Computed values

* AgGaTe2 (space group Ima2): DFT-r2SCAN E_f -0.27 eV/atom; vs measured: AgGaTe2 (I-42d): formation enthalpy -140.2 kJ/mol
* V4Ir4Zn3Cu (space group I4mm): DFT (LDA) (remark: doubtful: it includes the strain energy of another functional's geometry) E_f -0.38 eV/atom
* Ba2ZrGeO6 (space group P4/mmm): revTPSS E_f -2.83 eV/atom
* HfNbAg (space group I4mm): MS-PBEl E_f 0.04 eV/atom
* LaHfP2 (space group R-3m): DFT-HSE06 (remark: doubtful: it includes the strain energy of another functional's geometry) E_f -1.59 eV/atom
* TiSnTaSe6 (space group P3m1): DFT-r2SCAN (remark: doubtful: it includes the strain energy of another functional's geometry) E_f -0.84 eV/atom
* Cu2InSn (space group Pmmn), started as Pmmn: rVV10 (remark: doubtful: it includes the strain energy of another functional's geometry) E_f 0.04 eV/atom
* Sr2PdH4 (space group I4/mmm): DFT-r2SCAN E_f -0.63 eV/atom